Computed values

We ran B3LYP-D4/C-PCM on the transition state in the aqueous cleavage of the Si-C bond of Si(OH)3-CH3 (a cluster model of a low-k organosilicate) by water (no further explicit waters, etchant at 1 mol/L, direct path with no adduct; at this point: Si-O forms, Si-C breaks and H transfer) and found that its Si-C distance (bond to the leaving group) is 2.103 Å, its magnitude of the imaginary frequency is 1317 cm-1, its Si-O distance (forming bond) is 1.876 Å and its angle between the forming bond and the bond to the leaving group is 80 degrees.

We ran ωB97M(2)//PBE0-D3(BJ) on the gas-phase reaction CF2C(OH)CHC(CF3)OH → CF2C(O)CHC(CF3)OH + H (remark: not checked against measurements) and found that its reaction enthalpy at 298 K is 299.4 kJ/mol.

When (CH3)2NNH2(ads) → N(CH3)2(ads) + NH2(ads) on ethylbenzene-precovered Mo(110) (1.7 PhEt per nm²) (1.75 nm² cell, PhEt: ethylbenzene) is calculated with RPBE//rev-vdW-DF2 (remark: the search may have missed a lower arrangement of the layer; the clean surface's cell may differ in width), the energy of the transition state less that on the clean surface, both relative to the gas is 0.89 eV.

We ran HSE06-D3(BJ)//r2SCAN+rVV10 on the etch step (*Cl)2(*O)2(*OH)3YCl → the surface without it + YCl3(g) (YCl3 leaving; once the site has reacted with 3 HCl) on bare bixbyite Y2O3(111) (1.94 nm² cell) (remark: not checked against measurements) and found that its reaction energy (to the separated products) is 5.76 eV and its desorption energy of the gaseous product is 4.11 eV.

When a single Ag adatom on monolayer h-BN is calculated with transition-state theory on r2SCAN+rVV10 (remark: this method missed its lab check on barriers; the search for paths was incomplete; the prefactor is assumed, and may be tenfold off; only a scale, as the barrier is under 3 kT), the rate per path of hopping in the easiest direction (25 °C) is 5.1e+12 s⁻¹, the rate per path of hopping in the easiest direction (100 °C) is 6.7e+12 s⁻¹, the rate per path of hopping in the easiest direction (250 °C) is 9.8e+12 s⁻¹ and the rate per path of hopping in the easiest direction (400 °C) is 1.3e+13 s⁻¹.

When Fe substituting for Ge at the Lomer dislocation in cubic germanium (Ge) (Fd-3m) (Burgers vector 1/2⟨110⟩, line along ⟨110⟩, glide plane (001), core structure: 5/7 ring, one defect per 16.1 Å of line) is calculated with r2SCAN (remark: the crystal between the cell's cores is strongly sheared), the distance from Fe to its nearest atom (at the core, charge -2) is 2.48 Å, the Löwdin charge of Fe (at the core, charge -2) is 0.92 e, the Hirshfeld moment of Fe (at the core, charge -2) is 3.34 μB, the distance of its best site from the core's centre (charge -2) is 2.8 Å and the excess Voronoi volume of its best site in the clean core (charge -2) is 22.3 %.

We ran r2SCAN on a Ga atom (bonded to 4 O; 3.99 Å from the defect) at interstitial H (charge -1; as a hydroxyl; nearest metals Zn at 2.4 Å, Zn at 2.4 Å, Zn at 2.5 Å, Zn at 2.8 Å and In at 2.9 Å) in amorphous InGaZnO_x (In/Ga/Zn molar ratio 1/1/2) (remark: not checked against measurements; a learned potential made the glass; it may ionize in a larger cell; metals trap two of the electrons, and in HSE06 such forms are almost never as stable as charge +1; includes a lasting rearrangement of the glass; without the cell's charged background, about 0.2 eV higher per unit of positive charge; with the core hole its sign may differ) and found that its initial-state Ga 1s binding-energy shift (relative to its element's mean in the defect-free film) is -0.11 eV and its initial-state Ga 1s binding-energy shift (relative to the same atom without the defect) is 0.05 eV.

When the reaction Hf(HCl)Cp2NCl* → HfCp2NCl* + HCl* on Hf/N-terminated HfN(100) is calculated with rev-vdW-DF2 (remark: this method missed its lab check; a reactant or product has no intact minimum), the activation barrier from the adsorbed reactant is 0.01 eV.

We ran HSE06 at r2SCAN's lattice on the O–Si complex (O_i–Si_Hf) in hafnium zirconate (HfZrO4) (Pc) (polar orthorhombic phase, Hf and Zr in alternate (001) planes, charge -2, at a 3-fold site of O, C1 symmetry, local vibrational mode: the 2nd highest of 3 found about its light atoms, mainly a stretch of O-Si) (remark: its lab check passed, but had no case like this; may lie within the host's longitudinal optical band) and found that its harmonic wavenumber is 839 cm-1.

We ran rev-vdW-DF2 on the reaction HN(CH3)2* → N(CH3)2* + H* on Si/Ti-terminated Ti5Si3(0001) (remark: the program warned about an electronic state) and found that its N-H distance in the transition state (breaking bond) is 1.37 Å, its magnitude of the transition state's imaginary frequency (rigid slab) is 1274 cm-1, its net Bader charge on the adsorbate in the transition state is -0.47 e and its zero-point correction to the forward barrier is -0.22 eV.

We ran PBE0-D3(BJ)//ωB97X-D3(BJ) on the gas-phase protolysis Ni(EtCp)2 + HCOOH → Ni(EtCp)(HCOO) + EtCpH (EtCpH: 1-ethylcyclopentadiene) (remark: the same calculation in ωB97M-V missed its lab check on transition metals' reaction enthalpies) and found that its reaction enthalpy at 298 K is 31.6 kJ/mol.

When the transition state of the gas-phase insertion Ti(CH3)2Cp2 + SiF2 → Ti(SiF2CH3)(CH3)Cp2 (singlet pathway) is calculated with ωB97X-D3(BJ), the magnitude of the imaginary frequency is 122 cm-1 and the total Hirshfeld charge on the first reactant's atoms is 0.22 e.

We ran r2SCAN on molybdenum impurity atoms dissolved in cubic trinickel silicide (Ni3Si) (Pm-3m) (rich limits from the elemental reference phases or the onset of spontaneous vacancy formation, neglecting secondary compound phases) (remark: not checked against measurements) and found that its equilibrium activation energy of diffusion as an interstitial, from its most stable site (Ni-rich) is 6.32 eV and its equilibrium activation energy of diffusion as an interstitial, from its most stable site (Si-rich) is 5.49 eV.

When an O vacancy near the interface of amorphous Al2O3 on ZnO(11-20) (5.5 Å into the ZnO from interface 1, at a site bonded to 4 Zn) is calculated with r2SCAN (remark: one site in one model; a metastable level in HSE06; the same calculation in HSE06 missed its lab check), the transition level above valence band of ZnO (+2/+1) is 0.93 eV and the transition level above valence band of ZnO (+1/0) is 0.38 eV.

We ran HSE06 on a Tc substitutional on Hf in m-hafnium oxide (charge -1, spin 1, about C1 symmetry, nucleus: Hf with 7 O at 2.04 to 2.25 Å, 3.39 Å from the atom with the most spin) (remark: hardly checked against measurements for such a metal; the isotropic part lacks core polarization) and found that its principal ¹⁷⁷Hf hyperfine value (smallest in size) is 5.02 MHz, its principal ¹⁷⁷Hf hyperfine value (middle in size) is 5.21 MHz and its principal ¹⁷⁷Hf hyperfine value (largest in size) is 5.90 MHz.

We ran LC-ωPBE-D3(BJ)/SMD//B3LYP-D4 on W-O bond breaking by acid hydrolysis (H3O⁺, aqueous) in the WO2(OH)-OWO2OH cluster model of WO3 (no explicit water beyond the model, etchant concentration 1 mol·L⁻¹, hydrolysis mechanism) (remark: this method missed its lab check; in ωB97M-V/SMD it lies below a neighboring minimum, so is no barrier from that side; includes the metal's uptake of water; the metal may hold too few waters; with so few waters the separated reactants lie too high, so the etchant seems too reactive; forms with a further bridge, which can be much lower, were left out) and found that its Gibbs energy of the transition state relative to the separated reactants (W-O breaks, 25 °C) is 17.2 kJ/mol.